DFT results

Compound & Symmetry & Case & Theory & Remark & Surface energy per unit area [J m-2] \\
\hline
(100)-oriented YMnNiGe$_{2}$ surface & I$\bar{4}$m2, tetragonal & 8.0-Å-thick slab & r2SCAN & - & 1.62 \\
LaScO$_{3}$ (lanthanum scandate) & P2$_{1}$/m, monoclinic & (001) face, 6.4-Å-thick slab & HISS+SOC & doubtful: it includes the strain energy of another functional's geometry & 0.68 \\
(10$\bar{1}$0)-oriented Mn$_{5}$Ir surface & P$\bar{6}$2m, hexagonal & 7.6-Å-thick slab & OFR2 & doubtful: it includes the strain energy of another functional's geometry & 3.38 \\
(100)-oriented FrNa$_{2}$P surface & Pmmn, orthorhombic & 9.9-Å-thick slab & SCAN+rVV10 & doubtful: it includes the strain energy of another functional's geometry & 0.44 \\
CdGa4Sb4S & R3m & (11-20) surface, 4.3 Å film & r2SCAN & - & 0.42 \\
(10$\bar{1}$0)-oriented Y$_{2}$FeCo$_{3}$ surface & P6$_{3}$/mmc, hexagonal & 4.4-Å-thick slab & LDA+SOC & doubtful: it includes the strain energy of another functional's geometry & 1.70 \\
Hf2Ga2Al & Fdd2 & (100) surface, 11.6 Å film & BLYP & doubtful: it includes the strain energy of another functional's geometry & 1.11 \\
(11$\bar{2}$0)-oriented SrMgPd$_{4}$Sn$_{2}$ surface & R$\bar{3}$m, rhombohedral & 11.3-Å-thick slab & MACE-MPA-0 (machine-learned potential) & - & 0.80 \\
(001)-oriented YCu$_{4}$P$_{2}$ surface & P4$_{2}$/mnm, tetragonal & 3.7-Å-thick slab & optB86b-vdW & doubtful: it includes the strain energy of another functional's geometry & 1.47 \\
(001)-oriented RuSeTe surface & P2$_{1}$3, cubic & 12.3-Å-thick slab & rVV10 & doubtful: it includes the strain energy of another functional's geometry & 1.11 \\
WP2 & C2/m & (010) surface, 4.7 Å film & optB88-vdW & doubtful: it includes the strain energy of another functional's geometry & 1.97 \\
(100)-oriented Zr$_{2}$TiN$_{2}$ surface & C2/m, monoclinic & 9.2-Å-thick slab & HSE06 & doubtful: it includes the strain energy of another functional's geometry & 2.85 \\
(100)-oriented Zr$_{2}$Sn surface & P4/nmm, tetragonal & 4.1-Å-thick slab & MACE-MPA-0 (machine-learned potential) & - & 1.41 \\
(100)-oriented Cu$_{2}$Zn$_{3}$ surface & Fdd2, orthorhombic & 6.5-Å-thick slab & PBEsol & doubtful: the cells may differ in a second way, such as a distortion that only some of them made, so their differences needn't come from the stated change & 1.11 \\
(10$\bar{1}$0)-oriented Ti$_{5}$In surface & P$\bar{6}$2m, hexagonal & 8.7-Å-thick slab & r2SCAN & - & 2.24 \\
Hg5Se3Te2 & Imm2 & (010) surface, 11.1 Å film & LDA & doubtful: it includes the strain energy of another functional's geometry & 0.31 \\